SiO2 on (001)-oriented Si (structure model 4), Si dangling bond (backed by three Si, a centre of the Pb family) near the interface, 1.3 Å into the Si from interface 1, total charge 0, reaction: Si• + H2 → Si-H + H
functional: r2SCAN + transition-state theory with a kT/h prefactor
remark: one path at one site in one model; the released atom ends up bonded, not free; the same calculation in HSE06 missed its lab check
common logarithm of the forward rate coefficient in s⁻¹, with zero-point correction, at 125 °C: 7.8
common logarithm of the forward rate coefficient in s⁻¹, with zero-point correction, at 400 °C: 10.1
decadic logarithm of the ZPVE-corrected rate constant of the reverse reaction in s⁻¹ at 125 °C: 9.3
decadic logarithm of the ZPVE-corrected rate constant of the reverse reaction in s⁻¹ at 400 °C: 11.0